{"formula": "Na5Tm4Si4O16F", "sg": "I-4", "xc": "r²SCAN", "K_0 [GPa]": 125}
{"formula": "SrRh2O6", "sg": "P-31m", "xc": "r²SCAN", "K_0 [GPa]": 103}
{"formula": "Pt6AgSn", "sg": "P4/mmm", "xc": "r²SCAN", "K_0 [GPa]": 220}
{"formula": "K2SnO3", "sg": "Pnma", "xc": "r²SCAN", "K_0 [GPa]": 52}
{"formula": "CdGeAsP", "sg": "I212121", "xc": "r²SCAN", "K_0 [GPa]": 67}
{"formula": "Ni3VO4(AsO4)", "sg": "C2/m", "xc": "r2SCAN+U", "K_0 [GPa]": 147}
{"formula": "Ba2GeP2", "sg": "P21/c", "xc": "r2SCAN+rVV10", "K_0 [GPa]": 42}
{"formula": "Hf3RhZn2", "sg": "P4/mmm", "xc": "r²SCAN", "K_0 [GPa]": 143}